ordered BeSi0.5Ge0.5P1.5Sb0.5 [No. 1]; PBEsol (remark: doubtful); static dielectric constant: 13.3
LaPdAs [F-43m]; r²SCAN; average electron effective mass: 0.50 m_0
ordered Ba2.5Sr0.5BPO3 [No. 187]; evGW0@r²SCAN; computed Eg: 3.29 eV
K2TeCl4I2 [No. 87]; r²SCAN; static dielectric constant: 8.2